DFT results

DFT-r2SCAN gives an Nb atom inserted into amorphous Mo2C (atom relaxed after insertion at the largest voids, unweighted mean over sites) (remark: a learned potential made the glass) a Bader charge of Nb (at rest) of 1.15 e, a Bader volume of Nb (at rest) of 13.4 Å³, a magnetic moment of Nb (at rest) of 0 μB and a distance from Nb to its nearest atom (at rest) of 2.21 Å.

DFT-r2SCAN predicts that an O atom (bonded to 1 In, 1 Ga and 2 Zn at 1.92 to 2.19 Å) in amorphous In-Ga-Zn-O (In:Ga:Zn = 1:2:1) (defect-free quenched configuration #6) (remark: such values missed their lab check; a learned potential made the glass) has a quadrupole coupling C_Q of ¹⁷O of -1.90 MHz and a field-gradient asymmetry η of 0.65.

HSE06 band edges on the r2SCAN+rVV10 line-up predicts that a shorted capacitor of polar (Pca21) HfO2 (001) between W(110) electrodes (10 cation planes thick, bcc W strained to fit the film, abrupt single-domain model, polarization counted from cubic fluorite) (remark: this method missed its lab check) has an electron barrier (interface that the polarization points away from) of 2.30 eV, an electron barrier (interface that the polarization points toward) of 2.78 eV, a hole barrier (interface that the polarization points away from) of 3.85 eV and a hole barrier (interface that the polarization points toward) of 3.37 eV.

LAK on r2SCAN geometries gives a Zn atom (bonded to 4 O and 1 H; to 4 O without the defect; 2.19 Å from the defect) at interstitial H (charge -1; as H on metal; nearest metals In at 1.8 Å, Zn at 2.2 Å, Zn at 2.5 Å, In at 2.7 Å and In at 3.0 Å) in amorphous In-Zn oxide (In:Zn = 2:1) (remark: such values missed their lab check; a learned potential made the glass; usually not the lowest form at this charge; includes a lasting rearrangement of the glass) a quadrupole coupling C_Q of ⁶⁷Zn of -20.5 MHz.

optB88-vdW//rev-vdW-DF2 gives decomposition of adsorbed Hf(NH)Br4 to adsorbed HfBr4 and adsorbed NH on Hf/N-terminated HfN(100) (remark: this method puts whole depositions too far uphill) a reaction energy (each species adsorbed separately) of 0.91 eV.

r2SCAN molecular dynamics predicts that the recoil ejection of TiF from the surface of fluorinated anatase TiO2(101), with 5.2 terminal F and 5.2 bridging F per nm² (collective outward surface-normal recoil of 24.8 eV on TiF with its co-shared ligands, 5 Ti-O and 1 F-Ti substrate bonds, Ti 2.80 Å below the highest atom, 1.16 nm² cell, 0 K, one trajectory) has a gain in potential energy (at 6.46 fs) of 2.06 eV, a gain in potential energy (at 13.24 fs) of 4.60 eV, a gain in potential energy (at 20.48 fs) of 6.50 eV, a gain in potential energy (at 27.1 fs) of 8.60 eV, a gain in potential energy (at 35.97 fs) of 10.81 eV and a gain in potential energy (at 46.32 fs) of 11.29 eV.

LAK on r2SCAN+rVV10 geometries gives O-substituted 2H-MoS2 (P63/mmc, 6.25% of the S sublattice, 2.3×10²¹ dopants/cm³) (layered crystal in bulk form, neutral dopant superlattice, r2SCAN+rVV10 cell parameters of the undoped host, SOC excluded) (remark: not checked against measurements) a shift on doping of the lowest level into which the conduction band edge splits of 0.044 eV, a spectral weight of the lowest level into which the conduction band edge splits of 70 %, a shift on doping of the second-lowest level into which the conduction band edge splits of 0.170 eV and a spectral weight of the second-lowest level into which the conduction band edge splits of 25 %.

DD-RSH-CAM gives a Re-for-Hf substitution in hafnon (HfSiO4) (remark: spin-orbit coupling matters here, and is left out; less sure for a partly filled d or f shell) a transition level above valence band (+3/+2) of 1.37 eV, a transition level below conduction band (+3/+2) of 7.52 eV, a transition level above valence band (+2/+1) of 2.66 eV, a transition level below conduction band (+2/+1) of 6.23 eV, a transition level above valence band (+1/0) of 3.74 eV and a transition level below conduction band (+1/0) of 5.15 eV.

DFT-HSE06 gives the S-Sr pair (S_O–Sr_Hf) in monoclinic HfO2 (charge +1, spin 1/2, on the O site with 3 Hf at a mean 2.08 Å, about C1 symmetry, nucleus: O with 1 S at 1.66 Å, 2 Hf at 2.19 to 2.25 Å and 1 Sr at 2.46 Å, 1.66 Å from the atom with the most spin) (remark: this charge is never the stable one) a net p spin on the atom (in its PAW sphere) of 0.109 electrons.

r2SCAN+rVV10//rev-vdW-DF2 gives Ru(chd)(CO)3 adsorbed on Ru/Si-terminated CsCl-type RuSi(110) precovered with 12.9 Si per nm² (1.7 nm² cell, chd: 1,3-cyclohexadiene) (remark: the same calculation in rev-vdW-DF2 missed its lab check on clean surfaces; the clean surface was searched harder than the layer; it binds differently on the clean surface) a change in adsorption energy from the clean surface (positive if weaker) of 1.23 eV.

DFT-PBEsol predicts that W_5 cluster on the clean m-WO3(001) surface (lowest total energy among the structures sampled, no cluster-surface reaction) (remark: the same calculation in r2SCAN+rVV10 missed its lab check; may include a change of the surface itself; an atom lies within the surface; includes the cost of raising sunken adatoms to the surface; rests on an intact structure that is metastable against reacting with the surface) has a binding energy per atom against isolated adatoms (positive if bound) of -0.47 eV and an energy to detach one atom as an isolated adatom of -0.29 eV.

r2SCAN+rVV10 predicts that Ge-doped t-Hf0.75Zr0.25O2 (P42/nmc, 3.12% Ge on cation sites) (zero stress, one Hf23Zr8GeO64 special quasirandom structure (SQS)) (remark: this method missed its lab check) has an energy relative to the polar Pca21 phase of 33.5 meV per formula unit.

DFT-r2SCAN predicts that an N dangling bond (backed by three Ga) with Se in place of the N near the interface of SiO2 on the polar faces of GaN (1.1 Å into the GaN from interface 2, the N face, (000-1), of GaN against SiO2) (remark: one site in one model; not checked against measurements) has a passivation reaction energy (negative if exothermic) exchanging atoms with trigonal Se and N2 molecules (Fermi level at mid-gap of GaN) of -0.52 eV.

DFT-HSE06 predicts that interstitial H near the Ge(001)/Al2O3 interface (2.2 Å into the amorphous Al2O3 from interface 2, the lower (001) face of Ge against Al2O3, bonded to 1 O at charge +1, bonded to 1 O at charge -1) (remark: one site in one model; shallow levels aren't counted; the H stays a proton, with its electrons on the stack's own atoms) has a stable charge with the Fermi level at the VBM of Ge of 1 e and a stable charge with the Fermi level at the CBM of Ge of -1 e.

r2SCAN ΔSCF on HSE06 geometries predicts that an O atom (bonded to 2 Al at 1.83 to 1.89 Å and 1 Ga at 1.91 Å; 2.5 Å from the defect's centre; 1.0 Å into the amorphous Al2O3 from the interface at the Ga face (0001) of Al0.25Ga0.75N) at an O vacancy (charge 0; 3.0 Å into the amorphous Al2O3 from the interface at the Ga face (0001) of Al0.25Ga0.75N) in a stack of Al2O3 on Al0.25Ga0.75N(0001) (remark: atoms' shifts narrowly missed their lab check; one small model of the interface; the glass has partly ordered) has a core-level O 1s binding-energy shift (relative to the same atom without the defect) of -0.28 eV.

r2SCAN+rVV10 + harmonic transition-state theory on rescaled rev-vdW-DF2 geometries and vibrations gives S out-diffusion at the Ti(0001) surface (areal density 1.9 S atoms/nm², from the strongest binding site no more than 2.15 Å below the surface to the strongest one on it) (remark: not checked against measurements; magnetic, but relaxed without spin; a whole plane shifted sideways, so it may depend on the slab's size; rough, as the saddle is mainly a motion of other atoms) a log10 of the rate constant in s⁻¹ (200 °C) of 10.5, a log10 of the rate constant in s⁻¹ (300 °C) of 10.9 and a log10 of the rate constant in s⁻¹ (400 °C) of 11.2.

r2SCAN+rVV10 gives one Cd atom on free-standing monolayer 1T-HfS2 with one S vacancy in the upper face (remark: this method missed its lab check) a binding energy (at its deepest site, against the free atom, positive if bound) of 1.22 eV, an energy relative to the free atom (at the transition state for passing through) of 2.37 eV, an energy relative to bulk Cd (at its deepest site) of 0.11 eV, an energy relative to bulk Cd (at the transition state for passing through) of 3.70 eV, an energy relative to an adatom on the pristine sheet (at its deepest site) of -0.98 eV and an energy relative to an adatom on the pristine sheet (at the transition state for passing through) of 2.61 eV.

DFT-HSE06 gives a Ge-for-P substitution in ordered In0.25Al0.75P in P-43m (chemically ordered alloy) (remark: not checked against measurements) a zero phonon line (electron capture at charge 0) of 1.63 eV, a relaxation energy (electron capture at charge 0) of 0.34 eV, a mean phonon energy (electron capture at charge 0) of 31 meV, a lower bound on the Huang Rhys factor (electron capture at charge 0) of 10.9, a classical barrier to nonradiative capture (electron capture at charge 0) of 1.24 eV and an emission peak if radiative (electron capture at charge 0) of 1.29 eV.

DD-RSH-CAM predicts that a Zr-for-Zn substitution in zinc-blende ZnS in F-43m (remark: less sure for a partly filled d or f shell) has a transition level above valence band (+2/+1) of 2.12 eV, a transition level below conduction band (+2/+1) of 1.98 eV, a transition level above valence band (+1/0) of 3.15 eV and a transition level below conduction band (+1/0) of 0.94 eV.

ωB97X-D3(BJ) predicts that the product complex of the gas-phase ligand exchange Hf(CH3O)4 + SiH2Cl2 → Hf(CH3O)3Cl + SiH2ClOCH3 (singlet) has a Si-O distance (bond that the reaction forms) of 1.72 Å and a Si-O Mayer bond order (bond that the reaction forms) of 0.82.

RPBE//rev-vdW-DF2 predicts that CHCHCH* dissociation into C2H2* and CH* on Co(0001) (remark: the saddle has no imaginary mode on a rigid slab; DFT didn't follow the whole path) has an activation barrier from the adsorbed reactant of 0.73 eV.

HSE06 ΔSCF gives a C atom (bonded to 4 Si at 1.84 to 1.89 Å; 1.9 Å from the defect's centre; 0.3 Å into the 4H-SiC from the interface) at a Si dangling bond (backed by three C) (charge 0; spin moment 1 μB; 0.3 Å into the 4H-SiC from the interface) in a stack of SiO2 on 4H-SiC(1-100) (remark: atoms' shifts narrowly missed their lab check; one small model of the interface; the mean of any spin-split line) a core-level C 1s binding-energy shift (relative to the mean line inside the 4H-SiC without the defect) of 0.16 eV.

r2SCAN+rVV10 predicts that P42/nmc Hf0.5Zr0.5O2 with Se replacing 6.25% of the anions (zero stress, one Hf16Zr16O60Se4 special quasirandom structure (SQS)) (remark: not checked against measurements; the tetragonal cell is distorted, and is tetragonal only on average) has a Hill bulk modulus of 168 GPa and a Hill shear modulus of 40 GPa.

r2SCAN+rVV10 gives InMe3 adsorbed on Ge(100)-(2×1), with one SH and one H on each dimer, and every SH on the same side of the row (0.78 intact molecules per nm²) (remark: not checked against measurements; at best metastable, as a reacted form is lower in r2SCAN+rVV10) an adsorption energy (negative if bound) of -0.75 eV.

B3LYP-D4/C-PCM predicts that the aqueous cleavage of the Si-C bond of Si(OH)3-CH2Si(OH)3 (a cluster model of SiC or SiCO) by F⁻ (3 further explicit waters, etchant at 1 mol/L, associative path) (remark: this method missed its lab check) has a Gibbs energy rise at 25 °C (between the two points that set ωB97M-V's barrier) of 136.0 kJ/mol.

harmonic transition-state theory on optB88-vdW//rev-vdW-DF2 predicts that the elementary step AlH3* + NiCl2* → AlH3Cl* + NiCl* on Al-terminated Ni2Al3(10-11) (remark: the same calculation in rev-vdW-DF2 missed its lab check on barriers) has a log10 of the forward rate constant in s⁻¹ (200 °C, per site at unit coverages) of 7.3, a log10 of the forward rate constant in s⁻¹ (300 °C, per site at unit coverages) of 8.3, a log10 of the forward rate constant in s⁻¹ (400 °C, per site at unit coverages) of 9.0 and a log10 of the backward rate constant in s⁻¹ (300 °C, per site at unit coverages) of 8.3.

PBEsol on HSE06 geometries gives Ge on Zr's site next to Nb on Zr's site in monoclinic ZrO2 in P21/c (charge -2, spin 1/2, about C1 symmetry, nucleus: O with 1 Nb at 2.15 Å and 3 Zr at 2.17 to 2.28 Å, 2.15 Å from the atom with the most spin) an isotropic ¹⁷O hyperfine coupling a of 1.88 MHz, an axial ¹⁷O hyperfine coupling b (A∥ = a + 2b) of -3.07 MHz, a quadrupole coupling eQVzz/h of ¹⁷O of -1.02 MHz and a net spin on the atom (in its Voronoi cell) of 0.029 electrons.

harmonic transition-state theory on r2SCAN+rVV10//rev-vdW-DF2 gives the reaction CO* → C* + O* on Al/Co-terminated CoAl(110) precovered with 6.6 O per nm² (0.91 nm² cell) (remark: the same calculation in rev-vdW-DF2 missed its lab check on clean surfaces' barriers; the energy of spin polarization is rev-vdW-DF2's; any barrier to entering the layer is left out; the slab's lower magnetic state isn't used) a log10 of the reaction probability per collision from the gas (300 °C, if the layer doesn't block it) of 0.0.

HSE06 on r2SCAN geometries predicts that a Zn atom (bonded to 4 O; 3.34 Å from the defect) at interstitial H (charge -1; as a hydroxyl; nearest metals Zn at 2.5 Å, In at 2.5 Å, Zn at 2.6 Å, In at 2.7 Å and Zn at 2.7 Å) in amorphous In-Zn mixed oxide with a molar In-to-Zn ratio of 1:3 (remark: such values missed their lab check; a learned potential made the glass; it may ionize in a larger cell; metals trap two of the electrons, and in HSE06 such forms are almost never as stable as charge +1) has a quadrupole coupling C_Q of ⁶⁷Zn of 37.1 MHz.

PBE0-D3(BJ)/SMD//B3LYP-D4 with no outer waters and a literature proton hydration energy gives the aqueous equilibrium [Ag(CH2N5)(H2O)] ⇌ [Ag(CH2N5)(OH)]⁻ + H⁺ (ligand, in any protonation state: 5-aminotetrazolate) (remark: the same calculation in ωB97M-V/SMD missed its lab check; the method's mean absolute error on like measurements is 4.1 log units) a pKa at 25 °C of 11.8.

DD-PBE0 on HSE06 geometries gives the Li-Mn pair (Li_Ga–Mn_Ga) in alpha-GaN (charge +1, spin 1/2, about Cs symmetry, nucleus: Mn with 4 N at 1.72 to 1.83 Å, part of the defect and with the most spin) (remark: transition-metal guests' couplings missed their lab check; the ground state is unsure; may not be the lowest state of this charge; may be spin-contaminated; the orbital term is left out, and may be large) an isotropic ⁵⁵Mn hyperfine coupling a of -160 MHz and an axial ⁵⁵Mn hyperfine coupling b (A∥ = a + 2b) of -39.7 MHz.

DFT-r2SCAN predicts that polar orthorhombic ZrO2 with Sn substituting for 6.25% of the cations (biaxially strained (+2%) (111) film, single Zr30Sn2O64 SQS, coherent polarization reversal through the tetragonal structure) (remark: not checked against measurements) has a switching barrier of 31.4 meV per formula unit, an energy of the reversed state relative to the start, with the dopants left in place of 8.0 meV per formula unit and a spontaneous polarization (half the charge switched along c) of 40.7 μC/cm².